Zn₂GeSiP₄ [I-4] was studied in DFT-HSE06, where its p-type Fermi surface complexity factor calculated with the HSE06 hybrid functional equals 1.3, its smallest principal hole effective mass (HSE06) equals 0.44 m0, its maximum effective mass of holes over all directions with the HSE06 hybrid functional equals 0.51 m0, its smallest HSE06-calculated vertical energy distance from the hole band to the next band near the VB edge equals 0.05 eV, its assured Nv*K* for holes (HSE06) equals 1.3 and its assured DOS mass md* for holes from HSE06 equals 0.58 m0.